First-principles data

r²SCAN+rVV10 shifted to the HSE06 gap predicts that hexagonal Cs4K2BiP in P-6m2 has a refractive index at 589 nm of 1.49.